Relaxed structures from a DFT study of the reaction O-AlEt2* + O3 → O-AlEt(OOOEt)* (oxidant's insertion; following O-H* + AlEt3 → O-AlEt2* + C2H6; the grafted Al is bonded to one O and one OH of the surface) on hydroxylated α-Al2O3(0001), with 15.3 bridging OH per nm²

They can include metastable forms and reference structures, such as a clean host or a free molecule. Learned potentials proposed many of the starting structures, and made any amorphous part.

A slab (Al50C4H30O87), relaxed in r2SCAN+rVV10 with the first 35 atoms held:
171
Lattice="12.5758 0 0 -6.2879 10.891 0 0 0 25" pbc="T T F"
Al 0.001 0 6
Al 8.085 1.556 6
Al 3.594 3.112 6
Al -0.897 4.668 6
Al 7.187 6.224 6
Al 2.696 7.78 6
Al -1.796 9.335 6
O 11.002 0.59 6.137
O 1.299 1.069 6.137
O 3.871 1.453 6.137
O 6.511 2.146 6.137
O 9.383 2.625 6.137
O -0.621 3.009 6.137
O 2.019 3.702 6.137
O 4.892 4.181 6.137
O 7.464 4.565 6.137
O -2.472 5.258 6.137
O 0.401 5.737 6.137
O 2.972 6.121 6.137
O 5.612 6.814 6.137
O -4.091 7.293 6.137
O -1.519 7.677 6.137
O 1.121 8.369 6.137
O 3.994 8.848 6.137
O 6.565 9.233 6.137
O -3.37 9.925 6.137
O -0.498 10.404 6.137
O 2.074 10.788 6.137
Al 5.39 1.038 7.002
Al 0.899 2.594 7.002
Al 8.984 4.149 7.002
Al 4.492 5.705 7.002
Al 0.001 7.261 7.002
Al -4.49 8.817 7.002
Al 3.594 10.373 7.002
Al 2.696 0.516 7.283
Al 10.778 2.073 7.281
Al 6.291 3.629 7.28
Al 1.797 5.191 7.278
Al -2.695 6.745 7.28
Al 5.391 8.299 7.279
Al 0.898 9.854 7.283
O 4.271 0.069 8.287
O 6.785 0.558 8.281
O 9.596 0.933 8.281
O -0.218 1.625 8.288
O 2.294 2.119 8.286
O 5.105 2.488 8.28
O 7.871 3.173 8.282
O 10.388 3.662 8.281
O 0.611 4.043 8.284
O 3.376 4.73 8.277
O 5.894 5.224 8.275
O 8.702 5.596 8.276
O -1.112 6.289 8.278
O 1.399 6.782 8.279
O 4.214 7.159 8.268
O 6.972 7.844 8.277
O -3.095 8.341 8.274
O -0.286 8.715 8.277
O 2.48 9.404 8.277
O 4.992 9.896 8.276
O -4.778 10.272 8.279
Al 3.599 3.113 9.141
Al -0.903 4.672 9.142
Al 8.083 1.548 9.159
Al 7.197 6.221 9.151
Al 2.702 7.79 9.154
Al -1.799 9.331 9.162
Al 6.283 10.887 9.152
Al 5.383 1.032 9.621
Al 0.892 2.591 9.608
Al 8.979 4.137 9.614
Al 4.514 5.71 9.593
Al -0.003 7.278 9.615
Al -4.496 8.814 9.61
Al 3.583 10.372 9.618
O 3.002 6.362 10.416
O -1.536 7.895 10.446
O 8.354 0.121 10.469
O 11.182 0.475 10.472
O 1.101 0.964 10.473
O 3.845 1.69 10.471
O 6.688 2.035 10.469
O 9.202 2.514 10.476
O -0.595 3.226 10.514
O 2.173 3.613 10.488
O 4.699 4.077 10.46
O 7.463 4.78 10.463
O -2.283 5.129 10.451
O 0.221 5.616 10.467
O 5.811 6.694 10.454
O 8.301 7.181 10.457
O 1.313 8.264 10.456
O 3.809 8.744 10.466
O 6.556 9.449 10.459
O -3.196 9.812 10.465
O -0.698 10.297 10.478
Al 1.848 5.277 11.285
Al 2.678 0.512 11.374
Al 10.78 2.059 11.41
Al 6.289 3.626 11.393
Al -2.701 6.741 11.377
Al 5.388 8.274 11.388
Al 0.89 9.85 11.413
Al 8.06 1.57 11.737
Al 3.573 3.144 11.707
Al -0.923 4.674 11.708
Al 7.172 6.232 11.725
Al -1.832 9.36 11.75
Al 6.242 10.862 11.724
Al 2.674 7.804 11.754
O 4.235 7.297 12.534
O 4.022 0.022 12.614
O 6.916 0.458 12.594
O 9.606 1.1 12.579
O 2.348 2.088 12.615
O 5.088 2.659 12.568
O 7.652 3.095 12.63
O -2.023 3.549 12.614
O 3.146 4.665 12.592
O 6.032 5.108 12.603
O 8.712 5.758 12.566
O -1.323 6.202 12.554
O 1.606 6.642 12.57
H -0.623 6.873 12.571
O 6.776 7.758 12.613
O -2.941 8.214 12.615
H 7.543 8.355 12.633
O -0.287 8.916 12.554
O 2.269 9.327 12.632
O 5.117 9.748 12.599
O -4.772 10.451 12.553
H 4.792 0.615 12.654
O -0.436 1.483 12.66
H 0.425 1.921 12.675
H 8.391 3.726 12.66
H 3.874 5.311 12.653
H 3.019 9.945 12.656
O 0.584 4.378 12.862
H 1.048 3.526 12.954
H 6.397 4.841 13.45
H -0.075 8.607 13.441
H 7.177 0.146 13.463
H 9.758 1.324 13.496
H 2.698 1.813 13.468
H 5.273 2.872 13.482
H -1.679 3.312 13.478
H 8.904 6.02 13.469
H 4.436 7.409 13.47
H -2.593 7.953 13.478
H 5.428 9.47 13.462
H -4.548 10.547 13.477
Al 1.265 5.722 14.001
O 0.129 7.009 14.685
H 3.515 3.497 14.881
H 3.127 8.786 14.911
H 5.827 8.043 15.087
O -2.045 7.097 15.3
H 1.967 2.808 15.367
O -0.962 6.463 15.485
C 2.711 3.572 15.618
C 2.092 4.971 15.613
C 4.908 7.773 15.594
C 3.796 8.735 15.785
H 2.843 5.7 15.948
H 4.165 9.754 15.94
H 4.855 6.77 15.998
H 1.315 5.025 16.387
H 3.127 3.296 16.591
H 3.169 8.463 16.636

A slab (Al50C4H30O87), relaxed in r2SCAN+rVV10 with the first 35 atoms held:
171
Lattice="12.5758 0 0 -6.2879 10.891 0 0 0 25" pbc="T T F"
Al 0.001 0 6
Al 8.085 1.556 6
Al 3.594 3.112 6
Al -0.897 4.668 6
Al 7.187 6.224 6
Al 2.696 7.78 6
Al -1.796 9.335 6
O 11.002 0.59 6.137
O 1.299 1.069 6.137
O 3.871 1.453 6.137
O 6.511 2.146 6.137
O 9.383 2.625 6.137
O -0.621 3.009 6.137
O 2.019 3.702 6.137
O 4.892 4.181 6.137
O 7.464 4.565 6.137
O -2.472 5.258 6.137
O 0.401 5.737 6.137
O 2.972 6.121 6.137
O 5.612 6.814 6.137
O -4.091 7.293 6.137
O -1.519 7.677 6.137
O 1.121 8.369 6.137
O 3.994 8.848 6.137
O 6.565 9.233 6.137
O -3.37 9.925 6.137
O -0.498 10.404 6.137
O 2.074 10.788 6.137
Al 5.39 1.038 7.002
Al 0.899 2.594 7.002
Al 8.984 4.149 7.002
Al 4.492 5.705 7.002
Al 0.001 7.261 7.002
Al -4.49 8.817 7.002
Al 3.594 10.373 7.002
Al 2.694 0.52 7.28
Al 10.781 2.075 7.285
Al 6.289 3.631 7.281
Al 1.797 5.185 7.282
Al -2.694 6.741 7.281
Al 5.394 8.299 7.28
Al 0.898 9.856 7.277
O 4.272 0.067 8.271
O 6.792 0.557 8.279
O 9.595 0.928 8.288
O -0.218 1.624 8.282
O 2.296 2.119 8.279
O 5.106 2.488 8.28
O 7.87 3.173 8.283
O 10.383 3.668 8.282
O 0.615 4.049 8.282
O 3.379 4.734 8.28
O 5.892 5.224 8.274
O 8.701 5.597 8.277
O -1.111 6.288 8.281
O 1.398 6.786 8.278
O 4.21 7.157 8.279
O 6.971 7.843 8.278
O -3.094 8.338 8.271
O -0.28 8.712 8.278
O 2.48 9.401 8.277
O 4.991 9.894 8.283
O -4.777 10.269 8.275
Al 7.191 6.217 9.149
Al 2.696 7.781 9.121
Al -1.8 9.334 9.137
Al 0.005 0.005 9.154
Al 8.083 1.554 9.159
Al 3.588 3.114 9.157
Al -0.895 4.668 9.158
Al 5.38 1.048 9.604
Al 0.902 2.605 9.623
Al 8.985 4.14 9.616
Al 4.496 5.694 9.612
Al -0.002 7.261 9.618
Al -4.496 8.813 9.607
Al 3.597 10.374 9.617
O 2.959 6.329 10.45
O -1.532 7.899 10.446
O -0.703 10.304 10.437
O 8.366 0.085 10.492
O 11.188 0.477 10.475
O 1.11 0.966 10.465
O 3.863 1.678 10.459
O 6.703 2.014 10.471
O 9.2 2.503 10.474
O -0.617 3.238 10.475
O 2.2 3.601 10.483
O 4.715 4.069 10.464
O 7.467 4.776 10.465
O -2.286 5.141 10.466
O 0.22 5.647 10.484
O 5.81 6.695 10.451
O 8.301 7.182 10.46
O 1.322 8.28 10.473
O 3.805 8.743 10.476
O 6.566 9.457 10.459
O -3.196 9.814 10.456
Al 0.843 9.856 11.347
Al 2.69 0.521 11.388
Al 10.787 2.073 11.405
Al 6.297 3.612 11.393
Al -2.696 6.736 11.385
Al 5.42 8.296 11.378
Al 1.793 5.209 11.474
Al 2.72 7.728 11.644
Al 12.552 0.022 11.73
Al 8.079 1.549 11.745
Al 3.571 3.132 11.723
Al -0.916 4.69 11.728
Al 7.169 6.229 11.72
Al -1.845 9.352 11.699
O 4.275 7.297 12.495
O -0.291 8.893 12.511
O 6.974 0.383 12.592
H 4.806 0.607 12.636
O 9.621 1.085 12.585
O -0.414 1.545 12.634
O 2.439 2 12.603
O 5.116 2.636 12.563
O 7.663 3.073 12.634
O -2.042 3.557 12.616
O 0.616 4.259 12.609
O 3.186 4.639 12.632
O 6.05 5.097 12.614
O 8.71 5.76 12.565
O -1.327 6.218 12.622
H -0.58 6.838 12.62
O 6.782 7.76 12.618
O -2.95 8.221 12.603
H 7.548 8.358 12.648
O 5.141 9.769 12.612
O -4.77 10.432 12.564
O -2.225 10.872 12.611
H 0.346 2.151 12.668
H 8.419 3.684 12.667
H 3.925 5.265 12.673
O 1.62 6.728 12.703
O 2.324 9.14 12.86
H 3.088 9.748 12.937
H 6.445 4.816 13.443
H 4.485 7.349 13.427
H -2.563 7.96 13.443
H 5.554 9.457 13.422
H 7.163 0.155 13.508
H 9.773 1.339 13.495
H 2.799 1.736 13.452
H 5.277 2.889 13.472
H -1.655 3.283 13.452
H 0.766 4.639 13.477
H 8.88 6.013 13.472
H -0.235 9.095 13.458
H -4.593 10.662 13.475
Al 1.844 7.761 14.093
O 0.356 8.398 14.945
H -0.439 5.262 15.036
H 2.188 4.269 15.106
H 4.633 9.03 15.124
H 3.841 6.562 15.169
H 0.885 3.124 15.353
C 3.201 7.4 15.477
O 1.018 10.496 15.575
C 1.323 4.044 15.752
C 0.346 5.161 15.777
C 4.073 8.576 15.946
O 0.784 9.338 16.017
H 2.657 7.008 16.346
H 3.469 9.377 16.378
H 0.397 5.931 16.534
H 1.721 3.837 16.747
H 4.805 8.28 16.703

A slab (Al50C4H30O87), relaxed in r2SCAN+rVV10 with the first 35 atoms held:
171
Lattice="12.5758 0 0 -6.2879 10.891 0 0 0 25" pbc="T T F"
Al 0.001 0 6
Al 8.085 1.556 6
Al 3.594 3.112 6
Al -0.897 4.668 6
Al 7.187 6.224 6
Al 2.696 7.78 6
Al -1.796 9.335 6
O 11.002 0.59 6.137
O 1.299 1.069 6.137
O 3.871 1.453 6.137
O 6.511 2.146 6.137
O 9.383 2.625 6.137
O -0.621 3.009 6.137
O 2.019 3.702 6.137
O 4.892 4.181 6.137
O 7.464 4.565 6.137
O -2.472 5.258 6.137
O 0.401 5.737 6.137
O 2.972 6.121 6.137
O 5.612 6.814 6.137
O -4.091 7.293 6.137
O -1.519 7.677 6.137
O 1.121 8.369 6.137
O 3.994 8.848 6.137
O 6.565 9.233 6.137
O -3.37 9.925 6.137
O -0.498 10.404 6.137
O 2.074 10.788 6.137
Al 5.39 1.038 7.002
Al 0.899 2.594 7.002
Al 8.984 4.149 7.002
Al 4.492 5.705 7.002
Al 0.001 7.261 7.002
Al -4.49 8.817 7.002
Al 3.594 10.373 7.002
Al 2.695 0.518 7.283
Al 10.779 2.073 7.28
Al 6.291 3.63 7.281
Al 1.798 5.189 7.28
Al -2.696 6.743 7.278
Al 5.391 8.299 7.282
Al 0.9 9.855 7.28
O 4.276 0.068 8.283
O 6.788 0.557 8.277
O 9.598 0.931 8.278
O -0.213 1.622 8.279
O 2.298 2.124 8.291
O 5.109 2.491 8.286
O 7.869 3.173 8.281
O 10.379 3.667 8.271
O 0.62 4.047 8.285
O 3.379 4.728 8.287
O 5.889 5.221 8.283
O 8.697 5.597 8.276
O -1.119 6.29 8.268
O 1.401 6.784 8.276
O 4.208 7.153 8.278
O 6.97 7.844 8.278
O -3.094 8.34 8.275
O -0.286 8.713 8.28
O 2.477 9.4 8.278
O 4.993 9.894 8.276
O -4.774 10.271 8.277
Al -0.91 4.668 9.133
Al 0.002 -0.001 9.151
Al 8.088 1.549 9.153
Al 3.604 3.11 9.158
Al 7.191 6.223 9.154
Al 2.698 7.783 9.155
Al -1.802 9.335 9.158
Al 5.391 1.028 9.615
Al 0.899 2.596 9.616
Al 8.975 4.144 9.613
Al 4.5 5.705 9.61
Al -0.016 7.281 9.598
Al -4.491 8.814 9.612
Al 3.593 10.369 9.614
O -0.628 3.23 10.448
O 0.188 5.645 10.429
O 8.361 0.112 10.465
O 11.191 0.476 10.465
O 1.12 0.972 10.471
O 3.865 1.68 10.465
O 6.7 2.025 10.463
O 9.198 2.512 10.466
O 2.218 3.618 10.513
O 4.696 4.082 10.506
O 7.456 4.781 10.464
O -2.293 5.141 10.455
O 2.978 6.323 10.459
O 5.803 6.697 10.462
O 8.297 7.181 10.459
O -1.53 7.895 10.456
O 1.308 8.238 10.471
O 3.805 8.736 10.456
O 6.568 9.461 10.456
O -3.185 9.812 10.462
O -0.682 10.29 10.471
Al 1.73 5.241 11.298
Al 2.702 0.504 11.391
Al 10.781 2.066 11.391
Al 6.306 3.613 11.381
Al -2.701 6.734 11.403
Al 5.399 8.304 11.372
Al 0.905 9.837 11.397
Al 12.56 0.023 11.727
Al 8.068 1.562 11.729
Al 3.581 3.104 11.743
Al -0.93 4.671 11.694
Al 7.171 6.244 11.728
Al 2.673 7.767 11.745
Al -1.817 9.332 11.735
O 5.141 2.621 12.546
O 0.649 4.203 12.505
O 4.256 7.34 12.536
O 6.94 0.43 12.61
H 4.839 0.573 12.642
O 9.61 1.094 12.567
O -0.42 1.545 12.624
O 2.459 1.995 12.629
H 0.327 2.167 12.644
O 7.665 3.093 12.623
O -2.045 3.554 12.595
O 6.028 5.104 12.621
O 8.702 5.76 12.563
O -1.303 6.184 12.607
O 6.769 7.769 12.616
O -2.946 8.208 12.596
O -0.263 8.847 12.555
O 2.276 9.301 12.627
O 5.145 9.785 12.605
H 3.036 9.908 12.648
O -4.762 10.437 12.563
O -2.214 10.864 12.623
H 8.417 3.71 12.651
O 1.703 6.554 12.665
H -0.578 6.829 12.657
H 7.54 8.361 12.65
H 4.271 5.038 12.762
O 3.383 4.603 12.878
H 0.646 4.497 13.424
H 6.434 4.823 13.447
H 4.449 7.594 13.437
H 5.528 9.496 13.437
H 7.303 0.139 13.45
H 9.789 1.317 13.48
H 2.843 1.69 13.455
H 5.354 2.776 13.466
H -1.717 3.311 13.464
H 8.922 5.961 13.479
H -2.642 7.967 13.482
H -0.105 8.988 13.488
H -4.583 10.638 13.481
Al 2.485 5.749 14.02
H 1.203 2.816 14.894
H 0.084 5.105 14.971
H 4.794 6.531 14.987
H 3.338 8.663 14.977
O -1.615 7.632 15.136
C 1.116 4.951 15.317
O -2.837 5.823 15.28
C 3.762 6.544 15.36
C 1.369 3.505 15.726
O -1.813 6.485 15.682
C 3.343 7.946 15.805
H 2.399 3.359 16.07
H 1.227 5.62 16.178
H 3.741 5.86 16.216
H 2.328 7.947 16.214
H 0.717 3.187 16.548
H 4 8.345 16.585
